{"formula": "LaNiPtZn", "sg": "No. 160", "xc": "DFT (r2SCAN)", "bare intraband plasma frequency ħω_p [eV]": 4.13, "lowest bare plasma energy over all polarisations [eV]": 3.10, "lowest plasmon energy [eV]": 8.42, "−Re(ε)/Im(ε) at a wavelength of 633 nm": 0.29, "solar absorptance of an opaque sample [%]": 40, "visible light transmission (VLT) through a 10 nm film [%]": 26}